Calculated properties

compound	symmetry	system	theory	remark	result	measured
SrSeO4	Cmcm	-	HSE06	-	formation energy -1.74 eV per atom	SrSeO4 (P21/c): formation enthalpy -1143 kJ/mol (298 K)
Mg3TiZn8	P3m1	cadmium incorporated on the magnesium sublattice (next to 4 Mg and 12 Zn), 1 in 9	PBEsol	-	substitution energy 0.29 eV	-
ScGeTaO6	P42nm	Ti substituting for Sc, 1 in 4	HSE06	-	theoretical widest gap near the Fermi level 1.993 eV; theoretical gap between filled and empty levels 1.871 eV; net spin moment of the cell 1 μB; largest spin moment on one atom 0.676 μB	-
Cu10Hg4AlGa	Cmmm	-	LDA+SOC	-	formation energy -0.03 eV per atom	-
Sc4BiAs2	P21/m	lead incorporated on the bismuth sublattice, 1 in 4	PBEsol	-	substitution energy 0.61 eV	-
CuZrP2	P4/nmm	-	PET-OMAD-S (machine-learned potential)	without LO-TO splitting	highest zone-center phonon frequency 333 cm⁻¹	-
Ag6TeO8	R-3	neutral silver monovacancy, 30-atom cell, from the pure elements	r2SCAN	doubtful: it includes the strain energy of another functional's geometry	formation energy 0.46 eV	-
In2AlBSb4	Cm	-	PBEsol	-	volume 28.6 Å³ per atom	-
ScZrP2(110) surface	P4/mmm	5.2 Å film	HSE06	-	theoretical band gap 0.00 eV	-
Cu2ZnSiSe3Te	Cm	-	PET-MAD-S 1.6 (machine-learned potential)	-	volume 22.4 Å³ per atom	-
Mo2ReS5Te	Cm	2D form, 1 layer	r²SCAN+D3(BJ)	-	formation energy -0.65 eV per atom	-
Ti4AlCN2	P63/mmc	-	PBEsol	-	density of states within about 0.4 eV of the Fermi level 0.412 states/eV per atom	-
tetragonal KBH4(001) surface	-	6.5 Å film	PBEsol+D3(BJ)	-	ionization potential 6.59 eV	-
VSn2S6	R-3	-	r2SCAN	-	density of states within about 0.2 eV of the Fermi level 0.361 states/eV per atom	-
Ga4AlN3P2	C2	(100) surface, 11.5 Å film	vdW-DF3-opt2	-	electron affinity 5.06 eV	-
SrSiO3	Pm-3m	niobium incorporated on the silicon sublattice, 25% Nb	PBEsol	-	net spin moment of the cell 1 μB; largest spin moment on one atom 0.505 μB	-
V2MoPd	P4/mmm	(110) surface, 8.7 Å film	PBEsol	-	density of states within about 0.2 eV of the Fermi level 0.954 states/eV per atom	-
NbW2B6	R-3m	-	PBEsol	-	formation energy -0.37 eV per atom	-
La3CoGa3Sn2	P-62m	-	PET-OMat-S (machine-learned potential)	-	elastic constant C44 52.88 GPa; Poisson's ratio (Hill average) 0.281; longitudinal speed of sound in a polycrystal 3.854 km/s; transverse speed of sound in a polycrystal 2.127 km/s; elastic Debye temperature 242.6 K	-
Cs2Mn3Te4	Ibam	bismuth incorporated on the tellurium sublattice, 1 in 16	LDA	not the ground state; doubtful: the moment doesn't fit the electron count, so bands are partly filled on this k-mesh	net spin moment of the cell 58.63 μB; largest spin moment on one atom 4.626 μB	-
MgZn3Se2Te2	Cm	-	HSE06	doubtful: it includes the strain energy of another functional's geometry	formation energy -0.80 eV per atom	-
MgTaIrZn(110) surface	F-43m	17.7 Å film	MACE-MPA-0 (machine-learned potential)	-	surface energy 1.46 J/m²	-
MnIr7	I4/mmm	neutral manganese monovacancy, 32-atom cell	r²SCAN+rVV10	-	density of states within about 0.4 eV of the Fermi level 0.963 states/eV per atom; spin polarisation near the Fermi level 8.06 %; net spin moment of the cell 3.653 μB; largest spin moment on one atom 3.764 μB	-
BaGeOsO6(11-20) surface	P312	10.3 Å film	r2SCAN	-	theoretical band gap 0.63 eV	-